| compound | space group | case | method | remark | result |
|---|---|---|---|---|---|
| amorphous In-Ga-Zn-O (In:Ga:Zn = 1:2:1) | - | O atom (bonded to 2 Ga and 1 Zn; 3.83 Å from the defect) at an O vacancy holding one H (charge -1; as H on metal; the missing O was bonded to 1 In, 1 Ga and 1 Zn; nearest metals In at 2.0 Å, Zn at 2.1 Å, Ga at 2.6 Å, Ga at 3.2 Å and Zn at 3.5 Å) | r2SCAN | not checked against measurements; a learned potential made the glass; metals trap two of the electrons, and in HSE06 such forms are almost never as stable as charge +1; includes a lasting rearrangement of the glass; without the cell's charged background, about 0.2 eV higher per unit of positive charge; with the core hole its sign may differ | initial-state O 1s core-level binding energy shift relative to the O average in the defect-free film 0.36 eV; initial-state O 1s core-level binding energy shift relative to the same atom in the defect-free structure 0.13 eV |
| a-Al$_2$O$_3$ (7.2 OH/nm²) | - | reaction SiH3Me → SiH2Me* + H* (SiH3Me = methylsilane), surface cell area 1.11 nm² | r²SCAN+rVV10 | one patch of a glass that a learned potential made; the slab has a lower form | length of the new Si-O bond in the product 1.73 angstrom; length of the new H-Al bond in the product 1.60 angstrom |
| Ce-doped monoclinic HfO$_2$ (P21/c) with 6.25% of cation sites substituted | - | lattice-matched to the polar phase's (111) plane under -2% biaxial strain, own minimum-energy orientation, cation disorder from a single Hf$_{30}$Ce$_2$O$_{64}$ SQS | r²SCAN+rVV10 | not checked against measurements; the monoclinic phase is strongly distorted | energy difference from the polar Pca2_1 film, E − E$_{film}$(Pca2_1) 17.5 meV per formula unit |
| NiAl | Pm$\bar{3}$m | (201) face, unreconstructed stepped surface with Al-terminated (100) terraces, edge termination favoured by PBEsol at midpoint chemical potentials, minimum coordination number 8 (on Al), Al-deficient by 0.5 atoms per period vs. bulk and terraces | PBEsol | not checked against measurements | surface energy γ (chemical potentials midway between the pure elements' limits) 2.0 J/m^2 |
| amorphous In-Ga-Zn oxide (In:Ga:Zn = 2:1:3) | - | O atom (bonded to 1 In, 1 Ga and 2 Zn at 1.89 to 2.25 Å), defect-free, quenched sample 1 | LAK on r²SCAN geometries | such values missed their lab check; a learned potential made the glass | ¹⁷O quadrupolar coupling constant C_Q 3.27 MHz |
| perovskite SrTiO3 with 4 Ba for Sr in 8 formula units | - | one quasi-random cell, (001) film at +2% biaxial strain, space group Ama2, pseudocubic axes a ≤ b | PBEsol on r²SCAN+rVV10 geometries | not checked against measurements; for one orientation of the dopants | average Born effective charge of Ti along the a axis 5.83 e; mean Born effective charge Z*$_{bb}$ of Ti 5.83 e; average Born effective charge of Ti along the c axis 6.98 e; average Born effective charge of O along the a axis -2.84 e; mean Born effective charge Z*$_{bb}$ of O -2.84 e; average Born effective charge of O along the c axis -3.21 e |
| InAs (F-43m) with Si on 3.7% of the In sites (6.6×10²⁰ cm⁻³) | - | periodic array of neutral dopants, at the undoped r2SCAN+rVV10 lattice, no spin-orbit coupling | LAK on r²SCAN geometries | the same calculation in HSE06 missed its lab check | Burstein–Moss shift of the undoped host at the same electron concentration in the rigid-band approximation 1.333 eV; electron optical mass (pristine host, rigid-band model, same carrier concentration) 0.253 m_e; rigid-band unscreened plasma energy of the pristine host at equal electron density 1.89 eV |
| gas-phase ligand-exchange reaction Pt(CH3)2(CO)2 + AlCl3 → Pt(CH3)Cl(CO)2 + Al(CH3)Cl2 | - | - | transition-state theory with Eckart tunneling on ωB97M-V//ωB97X-D3(BJ) | not checked against measurements; overstated, as the saddle lies below the reactants | log10(k$_∞$/cm³ molecule⁻¹ s⁻¹) at 100 °C -16.5; log10(k$_∞$/cm³ molecule⁻¹ s⁻¹) at 200 °C -16.3; log10(k$_∞$/cm³ molecule⁻¹ s⁻¹) at 300 °C -16.1; log10(k$_∞$/cm³ molecule⁻¹ s⁻¹) at 400 °C -16.0 |
| the reaction C2H2* → 2 CH* on Rh(111) precovered with 11.9 O per nm² | - | 1.01 nm² cell | harmonic transition-state theory on rev-vdW-DF2 | this method missed its lab check on clean surfaces' barriers; the layer rearranges into a higher form than its reference, and a lower one may exist; any barrier to entering the layer is left out | log10 γ (reaction probability per gas-phase collision with the surface, no blocking by the layer, 300 °C) -3.2 |
| gas-phase reaction RhCp(CO)2 + NH3 → Rh(NH2)(CO)2 + CpH | - | - | PBE0-D3(BJ) | not checked against measurements; the saddle lies below the separated products; the barrier from the reactants' complex may be much higher | single-step enthalpy of the transition state relative to separated reactants at 298 K 119.5 kJ mol⁻¹; entropy change from separated reactants to the transition state of one step (298 K, 1 bar) -150 J/(mol K) |
| aqueous cleavage of the Si-O bond of SiH-O at a corner of the cage Si4O6, whose other corners bear H (a cluster model of hydrogen silsesquioxane) by F⁻ | - | 3 additional explicit H₂O, etchant at 1 mol L⁻¹, associative reaction path | ωB97M-V/C-PCM//B3LYP-D4 | this method missed its lab check; no saddle was found, so a constrained structure stands in for it; in ωB97M-V/SMD it lies below a neighboring minimum, so is no barrier from that side | Gibbs energy of activation Δ‡G for TS1 measured from the isolated reactants (formation of the Si-F bond, 25 °C) 42.5 kJ mol⁻¹ |
| H_i in a-In-Ga-O (In:Ga = 3:1) | - | +1 charge, hydroxyl H on an O linked to In at 2.19, 2.29, 2.33 Å, next O at 1.8 Å from H | r2SCAN | a learned potential made the glass; this method's wavenumbers just missed their lab check | harmonic O-H stretching frequency 3188 1/cm; length of the O–H bond 0.992 angstrom; Q$_B$(H) 0.62 e |